Simulation summary

CsRb4I4Cl (space group Immm, No. 71) by r2SCAN -> hole eff. mass (directional harmonic avg.) 1.426 m0, maximum zone-centre vibrational frequency of the computational cell 104.1 cm⁻¹, mixing enthalpy with respect to Immm CsRb4I5 and Immm CsRb4Cl5 13.24 meV per atom
NaSbTi2O6 (space group C2/m, No. 12) by r2SCAN -> hole eff. mass (directional harmonic avg.) 1.208 m0
Sr2MgBi2 (space group Cmc21) by PBEsol -> hole eff. mass (directional harmonic avg.) 0.140 m0, Voigt–Reuss–Hill shear modulus 17.04 GPa, VRH Young's modulus 42.72 GPa, Poisson's ratio (Voigt–Reuss–Hill average) 0.253, aggregate compressional wave velocity V_P 2.951 km s⁻¹
Li2HgGeS2Te2 (space group C2, No. 5) by r2SCAN (remark: doubtful) -> hole eff. mass (directional harmonic avg.) 0.530 m0
KRbS (space group P42/mmc) by PBEsol+D3 -> hole eff. mass (directional harmonic avg.) 2.268 m0
KLiMgTe2 (space group I-4m2, No. 119) by r2SCAN -> hole eff. mass (directional harmonic avg.) 0.719 m0
SrCaAuBi (space group F-43m, No. 216) by WC (remark: doubtful: the gap is so narrow that the bands may be inverted) -> hole eff. mass (directional harmonic avg.) 0.169 m0
CdSc2SeTe3 (space group P1, No. 1) by LDA -> hole eff. mass (directional harmonic avg.) 1.534 m0, Voigt–Reuss–Hill shear modulus 8.08 GPa, VRH Young's modulus 21.95 GPa, Poisson's ratio (Voigt–Reuss–Hill average) 0.358, aggregate compressional wave velocity V_P 2.738 km s⁻¹
ScGe2SbSe2S3 (space group Cm, No. 8) by r2SCAN (remark: doubtful) -> hole eff. mass (directional harmonic avg.) 0.203 m0
Na2SrI4 (space group C2/m, No. 12) by r2SCAN -> hole eff. mass (directional harmonic avg.) 1.965 m0
Sn3SeS5 (space group R3, No. 146) by r2SCAN -> hole eff. mass (directional harmonic avg.) 1.047 m0
CsRbCdZnF6 (space group F-43m, No. 216) by MS2 (remark: doubtful) -> hole eff. mass (directional harmonic avg.) 1.062 m0
SrO3 (space group Aea2, No. 41) by WC -> hole eff. mass (directional harmonic avg.) 2.091 m0, Voigt–Reuss–Hill shear modulus 16.87 GPa, VRH Young's modulus 46.45 GPa, Poisson's ratio (Voigt–Reuss–Hill average) 0.377, aggregate compressional wave velocity V_P 4.642 km s⁻¹
Sr3In4O9 (space group R3, No. 146) by TASK (remark: doubtful) -> hole eff. mass (directional harmonic avg.) 1.958 m0
BaIn2O4 (space group I41/amd) by r2SCAN (remark: doubtful) -> hole eff. mass (directional harmonic avg.) 4.255 m0
In2GaP3 (space group Cmc21, No. 36) by r2SCAN -> hole eff. mass (directional harmonic avg.) 0.238 m0
BaSrZr2O6 (space group P-6m2, No. 187) by r2SCAN -> hole eff. mass (directional harmonic avg.) 1.921 m0, maximum zone-centre vibrational frequency of the computational cell 852.6 cm⁻¹
ordered GeS0.4Te0.6 (space group Cm, No. 8) by LDA (remark: doubtful) -> hole eff. mass (directional harmonic avg.) 0.088 m0
Mg5HgSe4Te2 (space group P3m1, No. 156) by TASK -> hole eff. mass (directional harmonic avg.) 0.540 m0
Pb3SrTa2O9 (space group P63/m) by PBEsol -> hole eff. mass (directional harmonic avg.) 0.957 m0, Voigt–Reuss–Hill shear modulus 20.63 GPa, VRH Young's modulus 57.52 GPa, c11 149.7 GPa, c12 101.7 GPa, c13 60.85 GPa
Na2CdSnTe4 (space group I-4, No. 82) by AM05+U -> hole eff. mass (directional harmonic avg.) 0.416 m0
Tl2HSI (space group P4mm) by AK13 -> hole eff. mass (directional harmonic avg.) 0.698 m0
Cu2ZnCl4 (space group P-42m, No. 111) by PBEsol -> hole eff. mass (directional harmonic avg.) 1.553 m0, Voigt–Reuss–Hill shear modulus 11.53 GPa, VRH Young's modulus 30.62 GPa, c11 38.39 GPa, c12 22.98 GPa
Ca2ScTaO6 (space group P4/mmm, No. 123) by TASK (remark: doubtful) -> hole eff. mass (directional harmonic avg.) 0.720 m0